DFT results

1. Al1 As3 Ga3 In2 Sb3 (Cm): r2SCAN meta-GGA energy of mixing from In2Ga3AlAs6 and In2Ga3AlSb6 in the Cm structure 25.43 meV/atom
2. In2Ga3AlSbAs5 (Cm): HSE06 hybrid DFT (remark: doubtful: it includes the strain energy of another functional's geometry) energy of mixing from In2Ga3AlAs6 and In2Ga3AlSb6 in the Cm structure 30.43 meV/atom